DFT results

formula; symmetry; functional; remark; electron effective mass m* [m_0]
AlYLa2O6; P2_1/c, #14; PBEsol; doubtful; 2.06